GeSiS4 (space group I-4) was studied in r2SCAN, where its hole mass (in the ab plane) equals 1.5 m_e and its hole mass (along c) equals 1.6 m_e. Within r2SCAN, BiLaO2S (space group P2_1/m) is found to have an energy above hull of 43 meV/atom, a cohesive energy of 5.20 eV/atom, a density of 6.72 g/cm³ and a formation energy with spin-orbit coupling of -2.138 eV/atom.